Calculated properties

MnSr2GeO6 in No. 225
functional: HSE06 hybrid DFT
calculated minimum direct band gap: 1.79 eV

ZrTe (zirconium telluride) in No. 187
functional: r2SCAN meta-GGA
heat of formation: -1.04 eV per atom

CdUO4 (cadmium uranium oxide) in No. 14, (11-1) face
functional: r2SCAN meta-GGA
ionization potential: 6.46 eV

W3MoS8 (tungsten molybdenum sulfide) in No. 187, (0001) face
functional: HSE06, as a correction to r2SCAN+rVV10
ionisation potential at the HSE06 level: 5.31 eV
E_vac − EC (HSE06): 4.07 eV

ZrSn3O8 (zirconium tin oxide) in No. 18
functional: r2SCAN meta-GGA
net magnetic moment μ: 0.00 μB/atom

NbAgO2F2 in No. 65
functional: r2SCAN meta-GGA
net magnetic moment μ: 0.00 μB/atom

Ag2SiTe3 in No. 9
functional: r2SCAN meta-GGA
density: 5.71 g/cc
signed distance to the hull of all other phases (positive above): 11 meV atom⁻¹
cohesive energy Ec: 2.97 eV per atom

Cd4Se3S in No. 215, Cl_{S} defect
functional: the study of a defect (r2SCAN, against HSE06's band edges)
formation energy of the defect with the Fermi level at mid-gap, under growth conditions that favour it: -0.37 eV

HgAl2Se2 (mercury aluminum selenide) in No. 164
functional: r2SCAN+rVV10
density: 5.28 g/cc
signed distance to the hull of all other phases (positive above): 69 meV atom⁻¹
cohesive energy Ec: 3.32 eV per atom

HgNiPt3O8 (mercury nickel platinum oxide) in No. 166
functional: r2SCAN+U
compression modulus: 110 GPa

Sc18GeTe28 in No. 146
functional: r2SCAN+rVV10
density: 5.23 g/cc
signed distance to the hull of all other phases (positive above): 52 meV atom⁻¹
cohesive energy Ec: 4.52 eV per atom

MoW3Ga2Cu2O16 in No. 1
functional: HSE06 hybrid DFT
heat of formation: -1.84 eV per atom

Ca-Ni compound Ca2Ni17 in No. 166
functional: r2SCAN meta-GGA
density: 7.62 g/cc
signed distance to the hull of all other phases (positive above): 14 meV atom⁻¹
cohesive energy Ec: 4.42 eV per atom
electronic DOS g(EF): 0.94 per eV per atom

Na14LiCuSi16O16N16 in P1
functional: HSE06 hybrid DFT
calculated band-gap energy: 5.08 eV

Ti2BCl2 in No. 166
functional: r2SCAN+rVV10
cell volume per atom: 16.1 Å^3/atom

Co3FeN4 in P-43m, (221) surface
functional: r2SCAN meta-GGA
surface energy: 1.49 J/m^2